Simulation summary

According to DFT-PBEsol, the (010) surface of Hf3BSe3 in P21/m (3.6 Å film) has an electron work function of 4.29 eV.
According to hybrid DFT (HSE06), a (10-10) film of Hf2Ni4ZnGa (about 10 Å thick, with Pd for the outermost Ni) has a theoretical band-gap energy of 0.00 eV.